Calculated properties

DD-PBE0 on HSE06 geometries gives Zn<sub>Si</sub>–Se<sub>Si</sub> in elemental silicon (charge +1, spin 1/2, about Cs symmetry, nucleus: Si with 4 Si at 2.35 to 2.36 Å, 3.8 Å from the atom with the most spin, mean of 2 alike, the lower in isotropic coupling's size of 2 such) (remark: probably depends on the cell's size; the isotropic part lacks core polarization) a ²⁹Si isotropic hf coupling (A<sub>xx</sub> + A<sub>yy</sub> + A<sub>zz</sub>)/3 of -2.90 MHz and a ²⁹Si anisotropic hyperfine parameter b (with A∥ = a + 2b) of -2.22 MHz.
DD-PBE0 on HSE06 geometries predicts that C on Si's site next to vanadium (V, which isn't a vacancy) on Si's site in 4H-SiC (P63mc) (4H polytype, charge 0, spin 1/2, on the quasi-cubic site of Si and the quasi-cubic site of Si, about C1 symmetry, nucleus: Si with 4 C at 1.86 to 1.89 Å, 3.13 Å from the atom with the most spin) (remark: rough, as it's sensitive to the k-mesh; the isotropic part lacks core polarization) has a ²⁹Si isotropic hf coupling (A<sub>xx</sub> + A<sub>yy</sub> + A<sub>zz</sub>)/3 of -22.5 MHz and a ²⁹Si anisotropic hyperfine parameter b (with A∥ = a + 2b) of -1.07 MHz.